the reaction AlH(CH3)2* → Al(CH3)2* + H* on Al/Sc-terminated Al3Sc(111) precovered with 8.6 CH3 per nm², 1.16 nm² cell by rev-vdW-DF2 => breaking Al-H bond distance at the TS 2.27 Å, magnitude of the TS imaginary frequency with the slab atoms held fixed 538 cm⁻¹, Q_ads^TS (Bader, net) -0.62 e, ZPE(TS) − ZPE(reactant state) -0.05 eV